{"compound": "the aqueous oxidation of the Ge-H bond of Ge(SiH3)3-H (a cluster model of SiGe) by H2O2", "system": "3 further explicit waters, etchant at 1 mol/L, one-step oxidation", "method": "LC-ωPBE-D3(BJ)/SMD//B3LYP-D4", "remark": "this method missed its lab check; the change with temperature is unreliable; B3LYP-D4 and ωB97M-V disagree, so the saddle may be misplaced; ωB97M-V's barriers for Ge and SiGe are far above those from measured etch rates", "common logarithm of the transition-state theory (TST) rate per bond per second in 1 molar etchant at 80 °C": -15.7}
{"compound": "α-cristobalite SiO2(101) with 4.9 single silanols per nm²", "system": "O atom (in C9H17HfN2O3; bonded to 2 O) of the adsorbed product of the step O-Hf(C5H5)(NMe2)2* + O3 → O-Hf(C5H5)(NMe2)(NMeCH2-OOOH)* (earlier: HfCp(NMe2)3 binds at O-H and loses NMe2 as HNMe2), coverage 0.61 per nm²", "method": "r²SCAN on r²SCAN+rVV10 geometries", "remark": "the product may have lower forms; less sure, as electrons probably drifted into a level that the hole pulls down", "Q_Bader of O (final state, incl. core-hole charge) [e]": 0.02, "core-hole-induced increase in the adsorbate's Bader electron count (overestimates CT)": 0.09}
{"compound": "aqueous-phase deprotonation step [Au(OH)3(H2O)] → [Au(OH)4]⁻ + H⁺", "method": "DLPNO-CCSD(T)/CBS//B3LYP-D4 plus ωB97M-V/SMD solvation with no outer waters and a literature proton hydration energy", "remark": "the same calculation in ωB97M-V/SMD missed its lab check; the method's mean absolute error on like measurements is 4.4 log units", "pKa value at 25 °C": 3.4}
{"compound": "fragmentation of an isolated GeCl3(NH2) molecule into GeCl3⁻ and NH2 upon electron attachment", "method": "ωB97M-V//ωB97X-D3(BJ)", "remark": "not checked against measurements", "thermodynamic threshold energy at 0 K [eV]": -0.34}
{"compound": "rutile (titania)", "system": "titanium vacancy, charge 0, spin 1, about C1 symmetry, nucleus: O with 3 Ti at 1.93 to 2.05 Å, 2.65 Å from the atom with the most spin", "method": "HSE06 hybrid DFT", "remark": "the state is in doubt", "¹⁷O isotropic hyperfine coupling constant [MHz]": -2.39, "axial component of the ¹⁷O hyperfine tensor, (A∥ − A_iso)/2 [MHz]": -1.91, "CQ(¹⁷O) [MHz]": 1.73, "η_EFG": 0.73, "atomic spin population (Voronoi partitioning) [electrons]": 0.018, "PAW-sphere s spin population of the atom [electrons]": 0.001}
{"compound": "amorphous In2O3", "system": "In atom (neighbours O at 2.02, 2.10, 2.14 and 2.22 Å; H at 1.82 Å; nearest metal In at 3.23 Å; 1.82 Å from the defect) at interstitial H (charge -1; as H on metal; nearest metals In at 1.8 Å, In at 1.9 Å, In at 3.2 Å, In at 3.3 Å and In at 3.4 Å)", "method": "HSE06 ΔSCF on r²SCAN geometries", "remark": "not checked against measurements; a learned potential made the glass; usually not the lowest form at this charge; includes a lasting rearrangement of the glass; without the cell's charged background, about 0.2 eV higher per unit of positive charge", "In 3d chemical shift in binding energy, referenced to the average of all In sites in the defect-free film [eV]": -0.13}
{"compound": "W(110) (clean surface)", "system": "reaction [C4H10O3P]H* + Hf(NMe2)4 → [C4H10O3P]Hf(NMe2)3* + HNMe2 (Hf(NMe2)4 = tetrakis(dimethylamido)hafnium) at a full inhibitor layer of butylphosphonic acid (bound by BuPO3H2 → PC4H10O3* + ½ H2; 5.4 per nm²), less one molecule per cell,, 1.48 nm² periodic slab, gas held at 10 Pa", "method": "transition-state theory on r²SCAN+rVV10", "remark": "not checked against measurements; the reference layer relaxed to a lower form; with estimated vibrations", "Ea(from adsorbed state, 250 °C) in the Arrhenius rate law [eV]": 1.34, "log10 of the prefactor of the reaction from the adsorbed state in s⁻¹ at 250 °C": 8.5, "log10 of the forward rate constant from the adsorbed state (s⁻¹) at 250 °C": -4.4, "log10 of the reactive uptake coefficient at 250 °C": -17.6}
{"compound": "amorphous In-Ga-Zn-O (In:Ga:Zn = 2:1:3)", "system": "In atom (neighbours O at 2.05, 2.12, 2.13, 2.17 and 2.22 Å; nearest metal Zn at 2.92 Å; 2.35 Å from the defect) at an O vacancy (charge +2; the missing O was bonded to 2 In and 1 Zn; nearest metals Zn at 2.1 Å, In at 2.2 Å, In at 2.3 Å, In at 3.3 Å and Zn at 3.5 Å)", "method": "LAK ΔSCF on r²SCAN geometries", "remark": "not checked against measurements; a learned potential made the glass; without the cell's charged background, about 0.2 eV higher per unit of positive charge", "In 3d chemical shift in binding energy, referenced to the average of all In sites in the defect-free film [eV]": -0.13}
{"compound": "cubic nickel monoaluminide", "space_group": "Pm-3m", "system": "(3 3 -1) facet, vicinal of (110), no reconstruction, lowest-energy step termination at mid-range μ in PBEsol, lowest CN = 7 (Al), Al step excess of +0.5 atoms per period over bulk and terrace contributions", "method": "RPBE on rescaled PBEsol geometries", "remark": "not checked against measurements", "surface energy σ (chemical potentials midway between the pure elements' limits) [J/m^2]": 1.61}
{"compound": "amorphous HfO2 with 6.7 OH per nm²", "system": "reaction HfCl4 → HfCl3* + Cl* at a full inhibitor layer of butanethiol (bound by BuSH + OH* → C4H9S* + H2O; 3.3 per nm²), 1.19 nm² cell", "method": "optB88-vdW//r²SCAN+rVV10", "remark": "not checked against measurements; an unconfirmed saddle; one patch of a glass that a learned potential made", "apparent barrier (transition state vs. separated reactants) [eV]": -0.86, "barrier height measured from the adsorbed state [eV]": 0.63, "ΔETS, inhibited minus uninhibited surface, each at its best site [eV]": 1.14}
{"compound": "aqueous cleavage of the Si-Si bond of SiH2(OH)-SiH2CH3 (a cluster model of carbon-doped silicon) by OH⁻", "system": "associative pathway, 3 additional explicit waters, etchant concentration 1 mol/L", "method": "PBE0-D3(BJ)/SMD//B3LYP-D4", "remark": "this method missed its lab check", "G(reactant complex) − G(separated reactants) at 25 °C [kJ mol⁻¹]": -12.0, "Gibbs free energy of the first transition state (Si-O bond formation) relative to the separated reactants at 25 °C [kJ mol⁻¹]": 46.6, "free energy ΔG of the reaction intermediate referenced to infinitely separated reactants (adduct, 25 °C) [kJ mol⁻¹]": 23.0, "free energy of the second transition state (Si–Si bond breaking with hydrogen transfer) with respect to the isolated reactants at 25 °C [kJ mol⁻¹]": 55.8, "Gibbs free energy of the product complex relative to the separated reactants at 25 °C [kJ mol⁻¹]": -95.9}
{"compound": "N_O defect in melt-quenched amorphous InGaZnO4 (quench rate: 270 K/ps)", "system": "charge state 0, N–Ga bond length 1.87 Å, N–In bond lengths 2.10 and 2.19 Å", "method": "r2SCAN meta-GGA", "remark": "a learned potential made the glass", "Bader partial charge on that nitrogen [e]": -1.17}
{"compound": "interstitial H at the Si-terminated CoSi2(111)/Ta-terminated WC-type TaN(0001) coincidence interface", "system": "optimal segregation site, A = 0.86 nm² per solute, coincidence lattice of 7:12 surface meshes, azimuthal rotation 10.9°, TaN strained by -2.2% and -2.2%", "method": "r2SCAN meta-GGA", "remark": "an idealized interface, with no sites tried inside the TaN", "distance from the H solute to the nearest Ta atom [Å]": 1.90, "distance from the H solute to the nearest N atom [Å]": 2.44, "distance from the H solute to the nearest Co atom [Å]": 2.46, "distance from the H solute to the nearest Si atom [Å]": 2.52, "Bader partial charge of the H impurity atom [e]": -0.51, "V_Vor(H solute) [Å^3]": 10.0}
{"compound": "F/Si(100)-(2×1) with F-Si-Si-F dimers", "system": "etch step (*O)2(*SiF)SiF + HF(g) → (*O)(*SiF)SiF2 + *OH (HF breaking the Si-O back bond; O inserted in two of its back bonds), lateral cell size: 1.18 nm²", "method": "HSE06-D3(BJ)//r²SCAN+rVV10 with a ωB97M-V cluster correction", "remark": "not checked against measurements", "adsorption energy of the pre-reaction complex (negative if exothermic) [eV]": -0.26, "relative energy of the product (separated reactants = 0) [eV]": -0.46}
{"compound": "monoclinic ZrO2", "space_group": "P21/c", "system": "interstitial W", "method": "r2SCAN meta-GGA", "tungsten Bader net charge at a total defect charge of +6 [e]": 2.98, "tungsten Bader net charge at a total defect charge of +5 [e]": 2.69, "tungsten Bader net charge at a total defect charge of +4 [e]": 2.36, "tungsten Bader net charge at a total defect charge of +3 [e]": 2.05, "tungsten Bader net charge at a total defect charge of +2 [e]": 1.71, "tungsten Bader net charge at a total defect charge of +1 [e]": 1.34}
{"compound": "β-Si3N4(0001) with 6.0 NH2 and 6.0 NH per nm²", "system": "band of the scissor of NH2 bonded to Si (one mode per cell) at the reacting site after the step N-H* + SiMe3Cl → N-SiMe3* + HCl, 1.5 nm² cell", "method": "rev-vdW-DF2", "remark": "such values missed their lab check in r2SCAN+rVV10; the product may have lower forms", "ν̃_harm [cm-1]": 1478}